phonons alone in r²SCAN, at 300 K run on Ti4N3 (R-3m) finished: electron λ_mfp (300 K, r2SCAN, any SOC correction applied) = 3.7 nm, phonon contribution to the electrical resistivity at 300 K = 39.63 μΩ-cm
r2SCAN run on intermetallic Mn3Rh13 (Amm2) finished: ρ = 11.36 g/cm^3, formation energy ΔE_cp relative to the most competing phases = 22 meV per atom, cohesive energy per atom = 5.18 eV per atom, total density of states (TDOS) at E_F = 1.19 per eV per atom